First-principles data

Sc3P2S (Immm, orthorhombic) / r²SCAN / shear modulus μ: 74 GPa / elastic modulus: 180 GPa
Cu8Ga7AsO16 (C2/m, monoclinic) / r²SCANh / calculated band gap with SOC: 2.53 eV / D_calc: 6.20 g/cm³ / energy relative to competing phases: 68 meV atom⁻¹
Pb15SnTe16 (211) surface (Im-3m, cubic) / r²SCAN / surface formation energy: 0.32 J m-2
HfNb3C4 (Pm-3m, cubic), dilute N solute / r²SCAN / ΔH_sol(N on C site): -1.51 eV / C-site substitutional solution enthalpy of N at solute saturation: 0.36 eV / change in supercell volume on replacing one carbon atom with nitrogen: -0.7 Å³
Ba5Sb2O2 (Ima2), (100) surface / r²SCAN / ionization potential (IP): 1.97 eV
CaVO2 (R-3m), (10-14) surface / r²SCAN+U / E_ads(NH3) on a metal or metalloid ion: -0.68 eV
Mg2Rh3Sb (P-3m1, trigonal) / r²SCAN / shear modulus μ: 76 GPa / elastic modulus: 196 GPa
Sr2GaSbO6 (C2/m), (11-1) surface / band alignment (HSE06, as a correction to r²SCAN+rVV10) (remark: from the mean of two faces 2.1 eV apart; about 2.1 eV more on a face of like energy) / hybrid-functional (HSE06) hole barrier ΔEv from InP for the most stable surface: 0.40 eV
Hf2S (10-10) surface (P63/mmc, hexagonal) / r²SCAN / surface formation energy: 1.84 J m-2
marcasite-type OsP2 (Pnnm) / HSE / calculated E_gap: 1.42 eV; vs experiment: optical gap = 1.2 eV (ceramic, 298 K, diffuse reflectance)
Li2MnZr6Cl15 (I4/mmm, tetragonal) / r²SCAN+rVV10 / heat of formation: -1.98 eV/atom
Ba2Pd7 (R-3m, rhombohedral) / r²SCAN / D_calc: 9.38 g/cm³ / energy relative to competing phases: -2 meV atom⁻¹ / cohesive energy of the solid: 4.11 eV/atom / DOS at the Fermi level: 0.73 per eV per atom